Simulation summary

| Formula | Space group | Case | Theory | Remark | Result |
|---|---|---|---|---|---|
| clean Rh(111) surface | - | surface Rh atom (bonded to 9 Rh, and to N of the adsorbate; 0.3 Å above the adsorbate-free surface's top heavy atom; one of 4 alike) beside reacted Ta(NMe2)5 (split into C8H24N4Ta (on Rh) and C2H6N (on Rh)), coverage 1.01 × 10¹⁴ cm⁻² | r2SCAN+rVV10 | other products may be lower | min. Rh-Rh bond distance 2.67 Å; longest Rh–Rh bond 2.87 Å; rhodium–nitrogen bond distance to the adsorbate 2.18 Å |
| clean Mo(110) surface | - | reaction MoCp2H2 → C10H11Mo* + H* (by C-H scission; MoCp2H2 = bis(cyclopentadienyl)dihydridomolybdenum), supercell area of 1.12 nm² | RPBE//r2SCAN+rVV10 | r2SCAN+rVV10 missed its lab check on barriers | transition-state energy referenced to the reactants at infinite separation -0.66 eV |
| gaseous NiH⁻ | - | triplet, anion of: nickel monohydride | ωB97M-V//ωB97X-D3(BJ) | the singlet is spin-contaminated, so the true gap is probably about twice this; a ground state's spin is unsure | E$_{el}$(S = 0) − E$_{el}$(S = 1) 0.18 eV |
| 4H-SiC | P6$_3$mc | interstitial F next to interstitial O, 4H polytype, charge +1, on the C site with 4 Si at 1.88 to 1.90 Å, atom: F with 1 C at 1.46 Å and 1 Si at 1.92 Å, part of the defect | r2SCAN | - | ground-state q$_{Bader}$(F) -0.79 e |
| In-Zn-O in the amorphous phase (In:Zn at. ratio 1:1) | - | O atom (bonded to 4 In at 2.12 to 2.57 Å), undefected host, quenched structure no. 2 | LAK on r2SCAN geometries | such values missed their lab check; a learned potential made the glass | nuclear quadrupole coupling constant C_Q of ¹⁷O 2.53 MHz |
| Si0.5Ge0.5(100)-(2×1), with one H on each dimer atom, then modified (H replaced by F: 0.8 per nm²) | - | recoil ejection of F from the surface, kick along the outward normal to the F atom, which has 1 F-Si bond to the surface and lies 0.06 Å below the highest atom, 1.22 nm² cell at 0 K | r2SCAN molecular dynamics | not checked against measurements | estimated outward kinetic energy E$_k$ retained by the fluorine atom after ejection by a recoil of 6.773 eV 0.17 eV; estimated outward kinetic energy E$_k$ retained by the fluorine atom after ejection by a recoil of 8.454 eV 2.12 eV |
| gas-phase dissociative electron attachment e⁻ + (SiMeCl2)2 → CH3SiCl2SiCl2⁻ + CH3 | - | parent molecule: 1,1,2,2-tetrachloro-1,2-dimethyldisilane | ωB97M-V//ωB97X-D3(BJ) | not checked against measurements | thermochemical reaction threshold ΔE(0 K) 0.91 eV |
| Si-O cleavage by aqueous HF/H$_3$PO$_4$ in a Si(OH)$_3$-OSiH$_3$ cluster representing SiO$_2$ | - | associative mechanism, 3 additional explicit waters, preformed etchant complex at 1 mol/L | LC-ωPBE-D3(BJ)/SMD//B3LYP-D4 | this method missed its lab check | Gibbs free energy barrier at 25 °C (largest rise from the reactants or any preceding minimum) 52.8 kJ mol⁻¹; log10 k (Eyring, per bond, k in s⁻¹, 25 °C, 1 M preassociated etchant) 3.5 |
| gas-phase dissociative ionization e⁻ + AlH3(PMe3) → AlH2(PMe3) + H⁺ + 2 e⁻ | - | - | ωB97M-V//ωB97X-D3(BJ) | not checked against measurements | thermochemical reaction threshold ΔE(0 K) 17.14 eV |
| surface dissociation step N$_2$H$_4$* + * → NH$_2$NH* + H* on N/Ti-terminated TiN(100) | - | - | rev-vdW-DF2 | this method missed its lab check | E$_{TS}$ − E$_{IS}$, with the adsorbed reactant as initial state 0.71 eV; apparent activation barrier, referenced to the gas-phase reactant -0.38 eV |
| Co | P6$_3$/mmc | cleavage along a (0001) plane decorated with H interstitials, 4.78 H atoms/nm² (1 per 4 primitive surface cells), charge-neutral supercell, cleaved between atomic layers 1.98 Å apart | r2SCAN on rescaled PBEsol geometries | not checked against measurements | change in rigid work of separation per H atom relative to the pure crystal -0.69 eV; rigid-block cohesive strength estimated at the separation of maximum traction in PBEsol 32.4 GPa; relative change in cohesive strength vs. the pure crystal (estimated at the separation where the PBEsol traction peaks) -6.7 % |
| Zn/Zr co-substituted wurtzite GaN with cation-site fractions of 16.7% Zn and 16.7% Zr | - | fully relaxed, single Ga$_{32}$Zn$_8$Zr$_8$N$_{48}$ SQS, single domain | r2SCAN+rVV10 | this method missed its lab check | d33 10.0 pm/V; d31 -3.9 pm/V; d15 -3.9 pm/V; effective piezoelectric coefficient d33,f of a clamped film along c 6.62 pm/V |